Simulation summary

crystal & symmetry & system & functional & result \\
\hline
Ba2YCu5S6 & C2/m & +1.5% biaxial strain in the (100) plane, other dimensions held & DFT-PBE & mean nearest-neighbour (NN) spacing 2.464 angstrom; shortest Y nearest-neighbour distance 2.765 angstrom; maximum first-shell bond length around yttrium 2.791 angstrom \\
ordered AlP0.5As0.5 & R3m & - & PBE0 & theoretical band gap 2.78 eV \\
Sn5Pb7Si4 & P3m1 & - & PET-OMAD-S (machine-learned potential) & mean atomic volume 33.2 Å^3/atom \\
MnCdCl4 & - & ultrathin sheet & DFT-HSE06 & largest local spin magnetic moment μ_spin 4.556 μB \\
HfW2N3 & I4/mmm & - & MACE-MPA-0 (machine-learned potential) & mean atomic volume 11.1 Å^3/atom \\
Rb2Ni3S4 & Fmmm & - & AM05 & theoretical band gap 0.75 eV \\
La2S2Se & P-3m1 & - & PBE+D3(BJ) & mean atomic volume 37.0 Å^3/atom \\
MoReS2Se2 & - & ultrathin sheet, uniaxial strain of +3% in the sheet plane, transverse to the shortest primitive vector & PBE+SOC & theoretical band gap 0.00 eV \\